DFT results

tetragonal CsTaN₂ in I4̄2d; r2SCAN+rVV10 with independent particles and HSE06's gap, where absorption reaches 1 per μm (remark: by direct transitions alone, 0.08 eV above the indirect gap); E(α = 1 μm⁻¹) 3.32 eV